Simulation summary

Formula & Space group & System & Functional & Remark & Result \\
\hline
Pa3Rh3Sb4 & I-43d & oxygen incorporated on the antimony sublattice (O_Sb) & r²SCAN with HSE06 band edges & - & ZPL (h⁺ capture at q = -2) 0.54 eV; relaxation energy E_rel (hole capture, initial charge -2) 0.07 eV; Eem (radiative h⁺ capture, initial charge -2) 0.47 eV; luminescence band width at room temperature for capture of a hole by the defect with charge -2 0.14 eV \\
Mg2HgCdS4 & I-42m & magnesium vacancy (V_Mg) & r²SCAN with HSE06 band edges & further charges may be stable & ZPL of the conduction-band-to-defect transition (initial charge state -1) 1.13 eV; dFC (electron capture, initial charge state -1) 0.70 eV; mean phonon energy ħω for electron capture at q = -1 22 meV; lower limit of the Huang-Rhys parameter for electron capture at q = -1 31.1; classical NMP barrier (e⁻ capture, initial charge state -1) 0.07 eV \\